{"compound": "Sc2Hf3P6", "space_group": "C2/m", "system": "(131) surface", "method": "r2SCAN", "specific surface energy [J/m2]": 0.86}
{"compound": "W2SiB2", "space_group": "Pmmn", "system": "(111) surface", "method": "r2SCAN", "specific surface energy [J/m2]": 1.61}
{"compound": "zinc germanium diphosphide", "space_group": "R3m", "system": "(0001) facet", "method": "r²SCAN+rVV10", "specific surface energy [J/m2]": 0.69}
{"compound": "Sm4Re3Al5", "space_group": "P21", "system": "(10-1) facet", "method": "r2SCAN", "specific surface energy [J/m2]": 1.51}
{"compound": "Zr2Fe3Pd", "space_group": "R-3m", "system": "(21-31) facet", "method": "r2SCAN", "specific surface energy [J/m2]": 2.27}
{"compound": "PaIrSi", "space_group": "F-43m", "system": "(331) facet", "method": "r2SCAN", "remark": "may be polar", "specific surface energy [J/m2]": 1.46}
{"compound": "K8Ag8Mg8HfSn7O32", "space_group": "P1", "system": "(101) facet", "method": "r²SCAN+rVV10", "specific surface energy [J/m2]": 1.04}
{"compound": "Tb2ZnS4", "space_group": "Pnma", "system": "(111) facet", "method": "r2SCAN", "specific surface energy [J/m2]": 0.71}
{"compound": "Zr2Mn2FeAl", "space_group": "Cmcm", "system": "(130) facet", "method": "r2SCAN", "specific surface energy [J/m2]": 1.94}
{"compound": "BeGeN2", "space_group": "Pna21", "system": "(110) surface", "method": "r2SCAN", "specific surface energy [J/m2]": 2.10}
{"compound": "MgScInS4", "space_group": "P4122", "system": "(211) surface", "method": "r²SCAN+rVV10", "specific surface energy [J/m2]": 0.83}
{"compound": "NaPaO3", "space_group": "R3c", "system": "(01-12) facet", "method": "r²SCAN+rVV10", "remark": "may be polar", "specific surface energy [J/m2]": 1.45}
{"compound": "Rh3Bi4", "space_group": "C2/m", "system": "(20-1) facet", "method": "r2SCAN", "specific surface energy [J/m2]": 0.65}
{"compound": "antiperovskite La3InO", "space_group": "Pm-3m", "system": "(221) facet", "method": "r2SCAN", "specific surface energy [J/m2]": 1.04}
{"compound": "La4PdGa12", "space_group": "Im-3m", "system": "(321) facet", "method": "r2SCAN", "specific surface energy [J/m2]": 0.97}
{"compound": "Rh4GaGeAs2", "space_group": "P1", "system": "(01-1) facet", "method": "r²SCAN+rVV10", "specific surface energy [J/m2]": 1.08}
{"compound": "Li3Ti3Ta5Ir8Si8", "space_group": "Amm2", "system": "(011) facet", "method": "r2SCAN", "remark": "may be polar", "specific surface energy [J/m2]": 2.39}
{"compound": "K2Ni2Si2O7", "space_group": "P-31m", "system": "(20-21) surface", "method": "r2SCAN", "specific surface energy [J/m2]": 0.71}
{"compound": "calcium metaborate", "space_group": "I-4", "system": "(110) facet", "method": "r2SCAN", "specific surface energy [J/m2]": 0.81}
{"compound": "CaCdBe(SO4)F4", "space_group": "Amm2", "system": "(120) surface", "method": "r2SCAN", "specific surface energy [J/m2]": 0.47}
{"compound": "WNiPd", "space_group": "Pmmn", "system": "(012) surface, no spin", "method": "r2SCAN", "specific surface energy [J/m2]": 2.59}
{"compound": "SrAg2O4", "space_group": "P42/mmc", "system": "(310) facet", "method": "r2SCAN", "specific surface energy [J/m2]": 0.76}
{"compound": "V9Mn8Fe2", "space_group": "R-3m", "system": "(11-20) facet", "method": "r2SCAN", "specific surface energy [J/m2]": 2.34}
{"compound": "manganese monogermanide", "space_group": "P63/mmc", "system": "(10-10) facet", "method": "r2SCAN", "specific surface energy [J/m2]": 1.26}
{"compound": "Cu4Mg4NiO9", "space_group": "C2/m", "system": "(40-1) surface", "method": "r2SCAN", "specific surface energy [J/m2]": 0.86}
{"compound": "Ba23HgSb8(BO3)8", "space_group": "P3m1", "system": "(10-13) facet", "method": "r2SCAN", "remark": "may be polar", "specific surface energy [J/m2]": 0.63}
{"compound": "TlScHf2N2", "space_group": "P63/mmc", "system": "(20-23) facet", "method": "LDA", "specific surface energy [J/m2]": 1.88}
{"compound": "Si2O(BO3)2", "space_group": "Cm", "system": "(001) surface", "method": "r²SCAN+rVV10", "specific surface energy [J/m2]": 0.44}
{"compound": "MgCdSiS4", "space_group": "I-4", "system": "(100) facet", "method": "r²SCAN+rVV10", "specific surface energy [J/m2]": 0.57}
{"compound": "tantalum oxide tribromide", "space_group": "C2/m", "system": "(20-3) facet", "method": "r²SCAN+rVV10", "specific surface energy [J/m2]": 0.14}
{"compound": "MoOsB4", "space_group": "P-6m2", "system": "(20-21) facet", "method": "r2SCAN", "specific surface energy [J/m2]": 2.96}
{"compound": "Y2NiRhBi2", "space_group": "P-4m2", "system": "(113) facet, without spin polarization", "method": "r2SCAN", "specific surface energy [J/m2]": 1.16}